Rh in place of one Si atom 4.2 Å below the Si-terminated TaSi2(10-12) surface was studied in rev-vdW-DF2, where its Rh height above the topmost atoms of the clean surface equals -4.00 angstrom, its Rh off-centering distance equals 0.16 angstrom, its shortest Rh–Si distance equals 2.47 angstrom, its shortest Rh–Ta distance equals 2.66 angstrom, its q_Bader(Rh) equals -0.91 e and its maximum atomic displacement d_max in the host equals 0.24 angstrom.